Relaxed structures from a DFT study of interstitial O near the interface of amorphous HfO2 on amorphous InGaZnO4

They can include metastable forms and reference structures, such as a clean host or a free molecule. Learned potentials proposed many of the starting structures, and made any amorphous part.

A periodic cell (Ga40Hf80In40O321Zn40, charge +1, net moment 1 μB), relaxed in HSE06:
521
Lattice="11 11 0 -11 11 0 0 0 26.3517" pbc="T T T"
O -4.948 8.414 0.12
O 6.069 8.424 0.095
O -3.111 12.039 0.066
O 7.912 12.068 0.052
In -9.289 9.323 0.243
In 1.722 9.329 0.25
O 4.334 5.747 0.42
O 4.356 16.734 0.431
O -5.837 11.099 0.489
O 5.179 11.109 0.486
Ga 0.871 4.328 0.718
O -7.571 8.29 0.664
O 3.436 8.293 0.671
Ga 0.866 15.342 0.72
In -1.423 2.131 0.906
O -0.603 5.605 0.877
In -1.466 13.172 0.891
O -0.596 16.628 0.91
Zn -5.766 13.037 1.005
Zn 5.224 13.044 1.019
O 0.2 7.974 1.125
O 0.186 18.987 1.116
O -3.335 9.778 1.536
O 7.676 9.796 1.503
Zn -4.031 7.48 1.603
Zn 6.971 7.484 1.579
O -3.813 5.414 1.685
O -3.814 16.419 1.667
In -6.166 9.569 1.823
In 4.846 9.578 1.816
In -1.294 9.54 1.874
O -10.261 10.305 1.854
O 0.74 10.3 1.856
In -9.107 12.036 1.921
In 1.875 12.047 1.923
In -1.295 20.537 1.873
O 0.757 2.831 1.982
O 1.844 5.363 1.982
O 0.757 13.849 1.99
O 1.846 16.37 1.985
Zn -3.724 11.598 2.072
Zn 7.274 11.604 2.058
Ga -1.996 5.505 2.215
In 3.629 6.614 2.208
O -7.353 13.155 2.209
O 3.639 13.153 2.213
Ga -2.005 16.52 2.231
In 3.627 17.61 2.201
O -2.217 7.44 2.308
O -2.23 18.453 2.322
O -4.388 13.425 2.372
O 6.61 13.422 2.38
Ga 0.647 6.763 2.462
Ga 0.637 17.764 2.453
O -1.757 3.666 2.628
O -1.768 14.681 2.634
O -1.75 11.9 2.666
O 9.255 11.883 2.667
O -5.655 7.75 2.78
O 5.353 7.754 2.769
O -7.799 10.443 2.831
O 3.203 10.443 2.82
Zn 2.963 3.785 2.909
Zn 2.948 14.785 2.905
Zn -4.804 15.223 2.902
Zn 6.196 15.22 2.927
O 1.979 7.826 3.113
O 1.97 18.829 3.103
O -5.144 10.846 3.399
O 5.859 10.843 3.394
O 4.508 4.909 3.464
O 4.5 15.899 3.47
O -0.537 5.923 3.629
Ga -9.375 9.614 3.573
Ga 1.635 9.618 3.572
O -0.54 16.935 3.642
Zn -6.76 11.932 3.713
Zn 4.236 11.927 3.709
In 0.109 3.848 3.788
Zn -2.845 13.457 3.843
Zn 8.157 13.456 3.84
In 0.099 14.855 3.791
O -0.711 9.293 3.928
O -0.704 20.293 3.93
O -9.782 11.606 4.101
O 1.217 11.603 4.1
O -3.352 5.99 4.535
In -1.898 7.595 4.514
O -3.348 16.983 4.535
In -1.893 18.597 4.524
O 1.997 4.019 4.588
In -0.812 11.372 4.593
In 10.191 11.371 4.597
O 1.986 15.013 4.59
In -5.221 7.184 4.746
In 5.788 7.18 4.736
Ga 6.839 10.375 4.849
O 3.681 6.85 4.948
Ga -4.162 10.374 4.851
O 3.67 17.846 4.949
O -3.728 8.642 4.982
O 7.274 8.642 4.983
O -4.219 14.269 5.045
O 6.782 14.276 5.036
O -0.787 2.641 5.19
O -2.826 11.658 5.246
O 8.175 11.661 5.241
O -0.795 13.642 5.191
O -8.95 9.429 5.428
O 2.059 9.433 5.426
O -7.257 12.694 5.404
O 3.745 12.688 5.403
In 3.62 15.849 5.547
In 3.626 4.855 5.556
Ga -3.749 4.819 5.897
Ga -3.751 15.814 5.899
Ga -8.008 8.025 6.134
Ga 3 8.029 6.134
In -8.983 11.612 6.087
In 2.017 11.613 6.089
Zn -5.565 13.152 6.069
Zn 5.437 13.155 6.061
O -5.374 5.615 6.308
O -5.025 11.078 6.337
O 5.978 11.079 6.335
O -5.371 16.62 6.309
O -1.091 7.494 6.457
O -0.044 10.736 6.494
O -1.1 18.496 6.471
O -0.046 21.738 6.497
O -6.26 8.473 6.726
O 4.743 8.476 6.736
Zn 0.376 8.787 6.756
Zn 0.371 19.787 6.76
Ga -0.363 3.044 6.939
Ga -0.369 14.043 6.94
Ga -3.265 11.969 7.092
Ga 7.734 11.97 7.089
O 0.068 4.756 7.433
O -2.676 4.894 7.398
O 1.811 7.426 7.377
O 0.054 15.756 7.437
O -2.69 15.893 7.411
O 1.806 18.426 7.382
Ga -6.133 10.143 7.475
Ga 4.868 10.148 7.477
O 0.999 1.914 7.599
O 3.293 4.526 7.577
Ga -1.239 6.085 7.579
O 0.994 12.914 7.598
O 3.279 15.512 7.563
Ga -1.254 17.084 7.591
Zn -5.464 6.964 7.731
Zn 5.538 6.964 7.737
O -7.875 10.706 7.699
O 3.126 10.709 7.704
O -4.532 13.237 7.713
O 6.47 13.242 7.705
O -1.807 2.164 7.761
O -1.81 13.164 7.769
Zn 1.737 5.613 8.092
O -2.556 10.591 8.086
O 8.443 10.595 8.088
Zn 1.728 16.607 8.087
In -0.613 11.374 8.428
In 10.386 11.379 8.429
O -3.831 7.282 8.696
O 7.168 7.289 8.706
O 0.588 9.526 8.837
O 0.576 20.524 8.837
In -3.2 3.457 8.92
In -3.206 14.452 8.932
O -5.269 10.399 9.05
O 5.73 10.412 9.052
Zn 2.028 2.253 9.16
Ga -8.644 9.989 9.246
Zn 2.018 13.258 9.162
Ga 4.19 15.533 9.248
Ga 4.189 4.54 9.277
O 4.509 6.439 9.286
O -0.755 6.661 9.325
In -3.45 9.188 9.269
In 7.54 9.198 9.272
Ga 2.364 9.994 9.257
O 4.496 17.426 9.264
O -0.779 17.655 9.339
Zn 5.495 12.399 9.449
Zn -5.5 12.388 9.453
O -7.068 13.687 9.551
O 3.923 13.689 9.551
O -7.391 8.889 9.994
O 3.62 8.901 10.015
O -4.903 15.482 10.035
O 6.099 15.476 9.999
O 2.405 5.394 10.126
Ga -0.105 8.318 10.063
O 2.375 16.395 10.111
Ga -0.122 19.317 10.062
O -8.851 11.461 10.273
O 2.149 11.468 10.279
O -3.832 12.963 10.291
O 7.175 12.961 10.28
O -0.905 0.909 10.39
O -0.91 11.897 10.387
In -4.686 6.59 10.546
Ga 3.137 18.128 10.542
O -1.99 3.962 10.594
In 6.314 6.603 10.558
Ga 3.153 7.136 10.569
O -1.731 9.003 10.595
O -2.033 14.961 10.642
O -1.742 20.014 10.599
Ga -1.381 5.687 10.777
Ga -1.408 16.686 10.795
O 1.339 13.752 10.946
O 1.373 2.75 10.953
O 1.382 7.89 11.075
O -4.53 8.763 11.083
O 6.466 8.781 11.096
Ga -6.099 9.833 11.074
Ga 4.9 9.857 11.094
O 1.364 18.882 11.073
O -5.972 11.658 11.299
O 5.027 11.683 11.303
In -2.671 11.691 11.363
In 8.331 11.687 11.36
Zn -10.355 11.6 11.546
Ga 1.711 4.404 11.643
O -2.835 6.423 11.609
Zn 0.638 11.619 11.552
In -7.614 12.845 11.564
In 3.368 12.849 11.57
Ga 1.673 15.409 11.631
O -2.849 17.437 11.631
Zn -4.21 14.392 11.707
Zn 6.761 14.363 11.688
O -0.004 5.206 11.898
O -6.472 6.724 11.869
O 4.547 6.724 11.912
O -0.038 16.203 11.92
O 3.502 3.916 12.175
O 3.447 14.914 12.168
In -1.145 3.253 12.457
In -2.43 8.443 12.525
In -1.155 14.258 12.508
In -2.442 19.457 12.533
O 0.301 9.961 12.572
O 0.284 20.947 12.566
O -6.788 9.394 12.748
O 4.211 9.43 12.771
Ga 4.471 5.213 12.937
O -3.085 13.176 12.899
O 7.927 13.187 12.883
Ga 4.44 16.215 12.883
Ga 1.017 19.305 12.949
Ga 1.049 8.332 12.958
O -2.895 10.513 12.998
O 8.098 10.524 13.004
O 6.166 15.534 13.145
O -0.237 1.572 13.176
O -0.25 12.565 13.191
O -4.797 15.534 13.23
O -0.616 7.489 13.342
O -8.363 12.018 13.31
O 2.627 12.039 13.325
O -0.646 18.479 13.366
O 2.014 6.711 13.458
Zn -5.493 8.253 13.465
Zn 5.501 8.264 13.462
O 1.975 17.677 13.451
O 1.166 3.922 13.586
O 1.11 14.911 13.605
Zn -3.255 5.804 13.695
Zn -3.244 16.835 13.746
O -3.782 7.644 13.824
O 7.211 7.662 13.842
Zn -0.758 10.723 13.928
Zn 10.252 10.727 13.934
O -1.615 4.616 13.977
O -1.653 15.617 14.036
Hf 0.224 5.736 14.111
Zn -7.781 10.289 14.081
Zn 3.264 10.338 14.142
Hf 0.202 16.729 14.146
Hf 1.414 2.116 14.437
Hf 1.405 13.115 14.47
Hf -3.597 11.973 14.611
Hf 7.422 12.001 14.612
O 4.23 16.506 14.71
O 1.818 19.831 14.727
O 4.271 5.499 14.78
O 1.844 8.864 14.754
O -5.365 13.265 15.072
O 5.647 13.286 15.074
Hf 2.99 7.156 15.279
O -6.299 8.183 15.301
O 4.708 8.248 15.312
Hf 2.969 18.125 15.26
O -2.063 10.895 15.377
O 8.95 10.905 15.381
Hf -5.308 15.232 15.447
Hf 5.663 15.259 15.397
O -10.349 11.315 15.489
O 0.656 11.33 15.514
O -3.658 5.212 15.656
O -4.959 10.801 15.65
O 6.083 10.867 15.696
O -2.614 13.372 15.723
O 8.44 13.376 15.707
O 1.643 5.669 15.812
O -8.137 13.591 15.832
O -3.676 16.313 15.778
O 1.623 16.661 15.842
O 0.108 2.792 15.929
O -0.803 6.021 15.894
O 2.843 13.621 15.853
O 0.044 13.806 15.932
O -0.812 17.003 15.948
O -7.701 10.689 15.996
O 3.354 10.759 16.052
Hf -1.831 4.288 16.177
Hf -1.764 15.234 16.235
Hf -6.524 12.196 16.434
Hf 4.514 12.295 16.523
Hf -1.002 1.164 16.561
Hf -1.018 12.144 16.563
Hf -5.155 8.996 16.743
Hf 5.841 9.094 16.748
Hf -9.687 9.733 16.68
Hf 1.319 9.746 16.712
O -3.477 8.019 16.931
O 7.542 8.045 16.86
O 2.415 7.859 17.144
O -0.184 8.262 17.118
O 2.402 18.849 17.128
O -0.183 19.255 17.126
O 5.395 15.294 17.335
Hf 0.586 6.404 17.416
O -5.477 15.266 17.421
Hf 1.722 3.34 17.451
Hf 1.753 14.351 17.496
Hf 0.596 17.404 17.472
O -0.152 4.336 17.641
O -0.129 15.32 17.696
O 5.178 7.438 17.842
O -0.504 10.601 17.794
O 10.494 10.608 17.784
Hf -4.064 17.248 17.819
O -5.912 7.372 17.876
O -5.183 12.341 17.947
O -2.705 4.612 17.951
O 5.854 12.49 18.03
O -2.668 15.634 17.985
Hf -1.944 8.726 18.134
Hf -1.921 19.794 18.126
Hf -4.255 6.098 18.158
O -7.539 13.255 18.229
O -1.675 1.956 18.299
O -8.72 10.259 18.315
O -1.65 12.977 18.284
O 3.481 13.307 18.256
O 2.277 10.261 18.351
O 2.047 5.126 18.534
O -5.881 9.847 18.497
O 5.105 9.944 18.498
O -3.033 10.377 18.523
O 7.945 10.398 18.514
O 1.023 1.966 18.633
O 2.088 16.146 18.569
O 1.051 12.961 18.656
Hf -7.458 8.47 18.989
Hf 3.558 8.55 19.036
Hf -5.756 13.952 19.047
O -2.828 18.179 19.123
O -2.883 7.19 19.215
Hf 5.226 14.224 19.156
Hf -1.192 3.746 19.29
O -0.422 6.184 19.297
Hf -1.216 14.746 19.358
O -0.445 17.108 19.356
O 4.507 5.51 19.526
Hf -1.302 11.384 19.629
Hf 9.721 11.398 19.643
O -5.156 5.288 19.706
O 5.775 5.785 19.721
O 1.696 7.794 19.705
Hf -4.644 11.134 19.737
Hf 6.334 11.282 19.733
Hf -8.456 11.801 19.664
Hf 2.575 11.858 19.677
O 1.647 18.753 19.665
O -0.997 9.007 19.949
O -0.991 20.085 19.924
O -4.065 13.306 20.015
O 6.851 13.512 20.175
Hf 1.35 5.805 20.344
O -6.446 12.204 20.307
O 4.57 12.29 20.36
Hf 1.355 16.758 20.391
O -2.366 4.758 20.525
O -6.75 7.58 20.649
O -8.013 9.896 20.595
O 2.988 9.969 20.623
O -10.4 11.2 20.616
O 0.543 11.171 20.619
O -2.476 15.704 20.598
O -1.239 2.175 20.749
O 0.399 4.065 20.701
O 4.265 7.74 20.735
O -1.254 13.128 20.736
O 0.383 15.03 20.748
O 4.174 14.835 20.794
Hf -1.752 6.659 20.914
O -2.859 11.084 20.902
O 8.133 11.173 20.88
Hf -1.776 17.615 20.942
Hf 0.805 9.138 21.042
O -6.001 14.701 20.975
Hf 0.813 20.115 21.032
O -8.651 13.152 21.291
O -5.003 9.895 21.434
O 2.287 13.016 21.372
O 6.001 9.977 21.45
Hf 4.659 16.717 21.598
O 0.153 7.035 21.738
Hf -3.798 14.5 21.667
O 0.151 18.048 21.729
Hf 0.437 2.266 21.846
Hf -3.485 3.568 21.755
Hf 4.626 5.821 21.778
O -3.094 18.847 21.814
O -3.069 7.817 21.874
Hf 0.394 13.194 21.858
O 2.524 5.912 21.964
O 2.528 16.925 21.991
Hf -6.815 9.195 22.246
O -4.499 5.224 22.288
Hf 4.182 9.28 22.26
Hf -6.854 13.258 22.342
Hf 4.128 13.345 22.328
O -4.475 16.303 22.323
Hf -3.071 9.761 22.407
Hf 7.91 9.79 22.358
O -0.904 20.575 22.538
O 2.081 8.694 22.604
O -0.919 9.546 22.585
O 2.089 19.678 22.593
O -6.967 11.205 22.833
O -2.061 5.613 22.85
O 4.038 11.265 22.856
O -4.877 13.284 22.938
O 6.161 13.439 22.891
O -1.985 16.774 22.885
O -5.908 7.391 23.085
O 5.068 7.415 23.117
O -2.286 2.894 23.235
O 4.088 4.278 23.202
O -2.454 14.031 23.166
O 4.145 15.295 23.213
O 0.64 0.826 23.425
O 0.41 3.392 23.513
Hf 1.514 6.977 23.45
O 0.633 11.801 23.458
O 0.331 14.352 23.514
Hf 1.522 17.963 23.457
Hf -3.752 6.724 23.571
Hf -3.711 17.762 23.586
O 8.523 11.124 23.993
O -2.46 11.155 23.992
O -3.724 8.761 24.126
O 7.275 8.786 24.088
Hf -1.31 4.413 24.336
Hf 10.41 10.418 24.346
O -7.725 13.088 24.302
O 3.253 13.137 24.307
Hf -1.336 15.405 24.296
Hf -0.586 10.421 24.381
O -7.035 9.258 24.495
O 3.967 9.295 24.516
O 0.09 6.026 24.584
O -4.868 11.272 24.604
O 6.126 11.322 24.591
Hf -3.65 12.956 24.57
Hf 7.332 12.99 24.568
O 0.098 17.006 24.598
O 2.96 6.356 24.661
O 2.953 17.349 24.691
O -5.109 5.857 24.897
O 0.628 8.627 24.895
Hf -6.867 11.216 24.888
Hf 4.126 11.263 24.89
O -5.105 16.872 24.895
O 0.625 19.623 24.88
Hf 1.207 2.055 24.991
Hf 1.189 13.075 25.007
Hf 3.99 4.367 25.188
O -2.498 6.358 25.247
Hf 3.986 15.358 25.178
Hf -6.427 7.422 25.328
Hf 4.572 7.441 25.339
O -2.51 17.322 25.288
O -2.777 3.62 25.567
O -2.739 14.558 25.603
Hf -3.715 10.006 25.809
Hf 7.301 10.034 25.776
O -5.447 14.106 25.75
O 5.547 14.092 25.757
O -0.194 0.797 25.89
O -0.265 3.329 25.925
Hf -0.841 7.274 25.862
O -1.683 9.254 25.892
O -0.216 11.824 25.913
O -0.268 14.364 25.926
Hf -0.839 18.265 25.854
O -1.688 20.241 25.857
O 2.254 3.692 25.995
O 2.244 14.7 26.002
O -8.619 11.37 26.118
O 2.368 11.388 26.123
Zn -4.172 4.799 26.245
Zn -4.128 15.802 26.214
